Calculated properties

benzaldehyde adsorbed on β-Si3N4(0001) with 6.0 F and 6.0 NH per nm², coverage 0.67 per nm², intact | r2SCAN+rVV10 | net Bader charge of the adsorbate: 0.04 e | adsorption-induced change in vacuum level, ΔE<sub>vac</sub>: -0.80 eV
amorphous form of Ga<sub>2</sub>O<sub>3</sub>, O atom (neighbours Ga at 1.86 Å (which has 4 O), Ga at 1.93 Å (5 O), Ga at 2.02 Å (5 O); 2.68 Å from the defect) at an O vacancy holding one H (charge 0; as H on metal; the missing O was bonded to 3 Ga; nearest metals Ga at 1.4 Å, Ga at 1.8 Å, Ga at 2.6 Å, Ga at 3.4 Å and Ga at 3.5 Å) | HSE06 on r2SCAN geometries (remark: a learned potential made the glass; this form is never the stable one in HSE06) | integrated s spin density within the atom's PAW sphere: 0.010 electrons | p component of the local spin magnetization in the PAW sphere: 0.113 electrons
a-InGaZnO (In:Ga:Zn = 4:2:3), O atom (bonded to 2 In and 2 Ga; 3.57 Å from the defect) at an O vacancy holding two H (charge +2; as one H on metal and a hydroxyl; the missing O was bonded to 4 In; nearest metals In at 2.1 Å, In at 2.3 Å, In at 2.6 Å, In at 2.6 Å and In at 3.3 Å) | DFT-r2SCAN (remark: such values missed their lab check; a learned potential made the glass) | ¹⁷O C_Q: 1.98 MHz | η<sub>Q</sub>: 0.83
V_Se in free-standing monolayer 1T-SnSe<sub>2</sub> | r2SCAN+rVV10 (remark: a carrier spreads over the cell; such values missed their lab check) | E(2+/1+) - E<sub>VBM</sub>: 0.19 eV | E<sub>CBM</sub> - E(2+/1+): 0.92 eV | vacuum-aligned ε(+2/+1): -6.15 eV | E(1+/0) - E<sub>VBM</sub>: 0.63 eV | E<sub>CBM</sub> - E(1+/0): 0.48 eV | vacuum-aligned ε(+1/0): -5.71 eV
layered hexagonal phase of GaN with silicon on 18.8% of the cation sites and a compensating cation-vacancy concentration of 6.25% of those sites, constrained to stay flat, zero pressure, one Ga<sub>36</sub>Si<sub>9</sub>N<sub>48</sub> SQS | DFT-r2SCAN (remark: not checked against measurements) | a-axis lattice constant: 3.232 angstrom | c-axis lattice constant: 4.733 angstrom
diamond (C), Zn in an interstitial position (Zn<sub>i</sub>), charge state +2, free-carrier scattering neglected | PBEsol (partly with r2SCAN force constants) + T-matrix and Boltzmann transport (remark: the same calculation in r2SCAN missed its lab check on dopants that give free carriers; may not be converged in the phonon mesh; rough, as it's largely extrapolated to long waves; from a small supercell, whose images affect the defect strongly) | k<sub>L</sub> (300 K, defect conc. 1e21 cm⁻³): 63.2 W/m·K
B1-phase GaN with Mg occupying 25% and Ta occupying 12.5% of cation sites, zero pressure, one Ga<sub>30</sub>Mg<sub>12</sub>Ta<sub>6</sub>N<sub>48</sub> SQS | HSE06 on r2SCAN+rVV10 geometries (remark: this method missed its lab check) | calculated E<sub>gap</sub> (counting any defect levels): 2.95 eV
H interstitial in amorphous In-Ga-Zn-O (In:Ga:Zn = 2:1:2), E<sub>F</sub> at CBM, ½H<sub>2</sub> as reference state, 161-atom structure no. 4 | DFT-HSE06 (remark: a learned potential made the glass; not checked against measurements; corrected for the glass's own relaxation) | lowest defect formation energy over all sites, charge state +1: -1.48 eV
H_i in a supercell of amorphous Al<sub>2</sub>O<sub>3</sub> between TiN(001) electrode slabs, electrode side of interface 2, 3.6 Å from the interface, 8.6×10¹³ /cm² | DFT-r2SCAN (remark: one site in one model) | d<sub>min</sub> of the H atom (bond to N): 1.04 angstrom | Bader charge on H: 0.18 e
cubic GaAs, Ga-site Ni (Ni<sub>Ga</sub>), net spin moment: 2 μB for charge -1, 1 μB for charge -2 | HISS (remark: such values missed their lab check) | classical (Franck-Condon) emission energy for radiative electron capture at charge -1: 0.18 eV | optical ionization energy (vertical) for electron detrapping from charge -2: 0.45 eV | E<sub>em</sub> for hole capture at q = -2 (vertical, if radiative): 1.27 eV | E<sub>opt</sub> (vertical), hole photoionization to the valence band from charge -1: 1.54 eV
unsupported 4-cation-layer (010) slab cleaved from ferroelectric o-ZrO<sub>2</sub> (Pca21), polar along c, each face carrying 2 × 2 F in place of 2 O per 27 Å² | r2SCAN+rVV10 (remark: not checked against measurements; it may have no barrier to the lower form; only metastable) | mean bond length of F bound to 1 cation (at the face with the higher vacuum level): 1.88 Å | mean Bader charge of F bound to 1 cation (at the face with the higher vacuum level): -0.65 e | mean d(M–F_2c) on the higher-E<sub>vac</sub> face: 2.14 angstrom | mean QTAIM charge of F coordinated by 2 cations at the surface with the higher vacuum level: -0.75 e | mean d(M–O_4c) on the higher-E<sub>vac</sub> face: 2.19 angstrom | mean QTAIM charge of O coordinated by 4 cations at the surface with the higher vacuum level: -1.35 e
gaseous SiHCl⁺, doublet, cation of: chlorosilylene | ωB97X-D3(BJ) | R_Si–H: 1.500 angstrom | R_Si–Cl: 1.949 angstrom | Cl-Si-H bond angle: 117 degrees
gaseous SiEt2Cl2, name: dichlorodiethylsilane | ωB97M-V//ωB97X-D3(BJ) | C 2p character of the orbital vacated on vertical ionization: 55 % | Cl 3p character of the orbital vacated on vertical ionization: 23 % | H 1s character of the orbital vacated on vertical ionization: 10 % | Si 3p character of the orbital vacated on vertical ionization: 8 % | √⟨r²⟩ of the orbital emptied upon vertical ionization: 2.2 angstrom
Si(CH<sub>3</sub>)<sub>4</sub> + OH → Si(CH<sub>2</sub>)(CH<sub>3</sub>)<sub>3</sub> + H<sub>2</sub>O (abstraction, gas phase) | r2SCAN-D4//ωB97X-D3(BJ) (remark: the same calculation in ωB97M-V missed its lab check on activation energies) | activation enthalpy at 298 K relative to the separated reactants on the doublet surface: -25.8 kJ/mol
Si-terminated IrSi(011) slab with Ru substituted at one Si site 1.5 Å below the surface, b < a < c setting | RPBE on rescaled rev-vdW-DF2 geometries (remark: the same calculation in rev-vdW-DF2 missed its lab check on pure metals; a whole plane shifted sideways, so it may depend on the slab's size) | substitution energy of Ru for Si relative to bulk Ru and bulk Si: 2.68 eV
InGaZnO4 (P2/m), Au on Ga's site, with its cations ordered, net spin 1 μB at charge +1 and 0 μB at charge 0 | DD-r2SCAN | configuration-coordinate difference ΔQ between the q = +1 and q = 0 equilibrium geometries: 2.60 amu^½ Å | largest shift in atomic position between the relaxed +1 and 0 charge states: 0.15 angstrom
clean C54-TiSi<sub>2</sub>(001) surface, pyridine adsorbed, 1.57 nm² surface unit cell | optB88-vdW//r2SCAN+rVV10 (remark: not checked against measurements; the slab has a lower form) | adsorption energy for molecular (undissociated) adsorption, negative if favorable: -1.42 eV
the aqueous cleavage of the Si-N bond of SiF3-N(SiH3)2 (a cluster model of silicon nitride) by water (helped by H2PO4⁻), 3 further explicit waters, etchant at 1 mol/L, an alternative to the lowest path found, associative path | LC-ωPBE-D3(BJ)/SMD//B3LYP-D4 (remark: this method missed its lab check; ωB97M-V's Si-N barriers are far below those from measured etch rates) | effective activation Gibbs energy at 25 °C (maximum rise above the lowest preceding minimum, reactants included): 64.5 kJ/mol
aqueous conversion of [Co(C2H3O2)2(H2O)4] (octahedral, quartet, ligand bound by 2 carboxyl O) to [Co(C2H3O2)2(H2O)2] (octahedral, quartet, ligand bound by 4 carboxyl O), balanced by liquid water; ligand, in any protonation state: acetate | LC-ωPBE-D3(BJ)/SMD//B3LYP-D4 with no outer waters (remark: not checked against measurements) | standard Gibbs free energy change at 25 °C: -15.5 kJ/mol
amorphous SiO<sub>2</sub> with 4.1 OH/nm², Mo(CO)6 adsorbed on a full inhibitor layer of trimethoxy(phenyl)silane (bound by SiPh(OMe)3 + H* → SiC8H11O2* + CH4O; 2.1 per nm²), less one molecule per cell,, 1.45 nm² surface unit cell | transition-state theory on ωB97M-V//r2SCAN+rVV10 (remark: not checked against measurements; one patch of a glass that a learned potential made; the reference layer relaxed to a lower form; the slab has a lower form; with estimated vibrations) | E<sub>a</sub>(molecular desorption, 250 °C) in the Arrhenius rate law: 0.65 eV | 150 °C rate constant for desorption as the intact molecule, as log10(k/s⁻¹): 8.7 | 250 °C rate constant for desorption as the intact molecule, as log10(k/s⁻¹): 10.2 | 350 °C rate constant for desorption as the intact molecule, as log10(k/s⁻¹): 11.2
zinc-blende GaSb (F-43m), As on Sb's site | r2SCAN+rVV10 | Q<sub>Bader</sub>(As), q = 0: -0.71 e
a-InZnO (In:Zn = 1:3), Zn atom (bonded to 4 O; 2.84 Å from the defect) at an O vacancy (charge +2; the missing O was bonded to 1 In and 4 Zn; nearest metals Zn at 2.0 Å, Zn at 2.0 Å, In at 2.3 Å, Zn at 2.8 Å and Zn at 2.9 Å) | DFT-r2SCAN (remark: not checked against measurements; a learned potential made the glass; without the cell's charged background, about 0.2 eV higher per unit of positive charge; with the core hole its sign may differ) | initial-state Zn 1s core-level shift (CLS) from the mean Zn binding energy in the defect-free film: 0.17 eV | Zn 1s binding energy shift in the initial-state approximation, relative to the same atom without the defect: 0.08 eV
gaseous BMe2(O2CH), name: (formato)dimethylborane | PBE0-D3(BJ)//ωB97X-D3(BJ) (remark: not checked against measurements; the ion is at best metastable) | adiabatic electron affinity (AEA): -0.13 eV | first VDE of the corresponding monoanion: 1.19 eV
dissociation of an isolated BOBr molecule into BO and Br⁻ upon capture of a free electron | r2SCAN-D4//ωB97X-D3(BJ) (remark: not checked against measurements) | thermodynamic threshold (T = 0 K): 1.01 eV